DFT results

[ωB97X-D3(BJ)] gaseous Hf(NMe2)3(NSi2H6)⁻, doublet, anion of: tris(dimethylamido)(disilylamido)hafnium (remark: the ion is at best metastable): maximum Hirshfeld spin population on a single dimethylamido ligand = 0.09, Hirshfeld spin population on the disilylamido ligand = 0.09